| Crystal | Space group | System | Functional | Remark | Defect formation energy [eV] |
|---|---|---|---|---|---|
| GeSi2C2Sn | I-4m2 | v(Sn)^0, supercell size: 30 atoms, reference: pure elements | MACE-MPA-0 (machine-learned potential) | doubtful: it relaxed to a cell whose proportions differ from the given one's by over 8% | 2.37 |
| A15 V3Si | Pm-3n | neutral vanadium antisite on the Si site, 32-atom host supercell, V-rich regime | DFT (r2SCAN) | - | -0.30 |
| W3MoS3Se5 | P3m1 | v(Se)^0 (site 5 of 5), supercell size: 36 atoms, reference: pure elements | DFT (PBEsol) | doubtful: it includes the strain energy of another functional's geometry | 2.90 |
| chromium fluoride CrF3 | R-3c | v(F)^0, 32-atom host supercell, F-rich regime | DFT (LDA) | doubtful: it includes the strain energy of another functional's geometry | 5.11 |
| indium gallium nitride InGaN2 | R3m | In(Ga)^0, supercell size: 28 atoms, reference: pure elements | DFT (PBEsol) | - | 0.94 |
| InGaAlSb3 | Imm2 | neutral Ga-on-In antisite, 30-atom cell, from the pure elements | r2SCAN+D3(BJ)-ATM | - | -0.01 |
| beta-MgCl2 | P-3m1 | neutral Mg vacancy, 27-atom cell, Cl-rich | SevenNet-l3i5 (machine-learned potential) | doubtful: it includes the strain energy of another functional's geometry | 1.69 |
| hafnium zirconium nitride HfZr4N5 | I4/m | N(i)^0, supercell size: 30 atoms, reference: pure elements | SCAN | doubtful: it includes the strain energy of another functional's geometry | 2.23 |
| Zr-Al-Sn compound Zr6AlSn | Pm-3 | Zr(Sn)^0, supercell size: 32 atoms, reference: pure elements | DFT (r2SCAN) | doubtful | 1.62 |
| wurtzite AlN | - | N(Al)^0, 36-atom host supercell, Al-rich regime | SCAN | doubtful: it includes the strain energy of another functional's geometry | 13.88 |
| indium gallium aluminum nitride In2GaAl3N6 | P3m1 | v(N)^0 (site 6 of 6), supercell size: 36 atoms, reference: pure elements | PBE+D3(BJ) | doubtful: it includes the strain energy of another functional's geometry | 1.36 |
| Hf-Zr compound HfZr | P-6m2 | v(Hf)^0, 36-atom host supercell, Zr-rich regime | DFT (PBE) | doubtful: it includes the strain energy of another functional's geometry | 2.00 |